DFT results

Crystal	Space group	Case	Theory	Remark	Result
CuAg2SnTe4 (copper silver tin telluride)	I-42m, No. 121	-	MACE-MPA-0 (machine-learned potential)	-	E_f -0.15 eV per atom
KLi2P (potassium lithium phosphide)	R3m, No. 160	-	DFT (PBEsol)	-	CBM effective mass 0.21 m_0
BiYF6 (bismuth yttrium fluoride)	Fm-3m, No. 225	-	DFT (PBEsol)	-	bulk modulus K 72 GPa
Si5C3	R3m, No. 160	-	r2SCAN meta-GGA	-	average DOS within approximately ±0.2 eV of the Fermi level 0.152 states/eV per atom
YPd2CuGa2 intermetallic	P-3m1, No. 164	-	r2SCAN meta-GGA	-	theoretical density 8.160 g cm⁻³; mean nearest-neighbour (NN) spacing 2.639 Å; cell parameter a 4.298 Å; unit-cell parameter c 6.421 Å; average nearest-neighbor distance at the 14-coordinate Cu site 2.854 Å
Sn3NO4F3	R3, No. 146	-	B1WC	-	computed smallest direct gap 2.813 eV
Rh2In2Sn intermetallic	P-3m1, No. 164	-3% equibiaxial strain in (0001)	HSEsol	doubtful	strain energy 28.62 meV atom⁻¹
Cd3SbBrCl2	Pm	-	HSE06 hybrid DFT	-	volume per atom 35.9 Å3/atom